Calculated properties

| compound | space group | system | theory | result |
|---|---|---|---|---|
| orthorhombic ScVO₃ | Ibca | - | r2SCAN+U with independent particles and r2SCAN+U's gap, at long wavelengths | Δn(ω→0) in the IPA 0.086; static refractive index in the independent-particle approximation 2.25 |
| Ni-diopside (CaNiSi₂O₆) | - | - | Meep, on r2SCAN+U with the gap of HSE06 | ER of the wire-grid polarizer (WGP) at 365 nm 0.0 dB; wire-grid transmittance T at λ = 365 nm 96 % |
| orthorhombic Zn₂TaN₃ | Cmc2₁ | - | DFT-HSE06 | high-frequency relative permittivity 5.84; minimum optical phonon frequency at q = 0 100 cm-1; highest zone-centre vibrational frequency including the LO shift 868 cm-1 |
| trigonal LaTiSbO₆ | P312 | (112̄2) surface plane | DFT-r2SCAN | specific surface energy 1.04 J m-2 |